Calculated properties

Task: estimate the r²SCAN result for substitutional Sn on the P site (SnP) in cristobalite-like BPO<sub>4</sub> (sublattice concentration 1/5).
Answer: net spin moment of the cell 1 μB and largest spin moment on one atom 0.149 μB

Task: estimate the GGA-PBEsol result for a neutral Co-on-Nb antisite in TiNbCo4 [F-43m] (24-atom cell) (remark: doubtful).
Answer: net spin moment of the cell 7.295 μB

Q: What does PW91 give for substitutional Cd on the Al site (CdAl) (site 5 of 6) in orthorhombic Al<sub>6</sub>P<sub>2</sub>AsSb<sub>3</sub> [Pmm2] (sublattice concentration 1/24) (remark: doubtful)?
A: The net spin moment of the cell is 0.029 μB and the largest spin moment on one atom is 0.003 μB.

Q: What does GGA-PBEsol give for a neutral Ge vacancy (site 2 of 7) in Ge7Si5 [P3m1] (48-atom cell) (remark: doubtful: the moment doesn't fit the electron count, so bands are partly filled on this k-mesh)?
A: The net spin moment of the cell is 0.660 μB and the largest spin moment on one atom is 0.063 μB.